Calculated properties

At the r2SCAN level, Hf2ZrS6 (Cm) (+2% uniaxial strain along [100]) shows a volume of 22.8 Å³/atom.

According to HISS, YSc3C2S2 (P3m1) (remark: doubtful) has a computed smallest direct gap of 1.553 eV.

According to M06-SX, BeCd2Te3 (P3m1) has a computed smallest direct gap of 2.004 eV.

According to PET-OMAD-S (machine-learned potential), YTaAs (I4/mmm) (+0.75% biaxial strain in the (001) plane) has a volume of 20.0 Å³/atom.